First-principles data

## Ni2InSi in P63/mmc, #194
r2SCAN meta-GGA results
formation energy: -0.34 eV per atom